DFT results

Compound, System, Theory, Remark, Initial-state Si 2p binding-energy shift caused by the defect (one atom 0.0 Å from the defect's centre) [eV], Initial-state Si 2p binding-energy shift caused by the defect (one atom 2.3 Å from the defect's centre) [eV], Initial-state Si 2p binding-energy shift caused by the defect (mean over 2 atoms 2.4 Å from the defect's centre) [eV], Initial-state O 1s binding-energy shift caused by the defect (one atom 3.3 Å from the defect's centre) [eV], Initial-state O 1s binding-energy shift caused by the defect (mean over 2 atoms 3.4 Å from the defect's centre) [eV], Initial-state Si 2p binding-energy shift caused by the defect (mean over 4 atoms 3.8 Å from the defect's centre) [eV]
SiO2 on (001)-oriented Si, "Si dangling bond (backed by three Si, a centre of the Pb family) (charge 0; spin moment 1 μB; 1.0 Å into the Si from the interface; nearest its centre are Si at 0.0 Å, Si at 2.3 Å and Si at 2.4 Å) in a stack", PBEsol on HSE06 geometries, atoms' shifts narrowly missed their lab check; one small model of the interface, 0.19, 0.02, 0.04, 0.00, 0.01, 0.01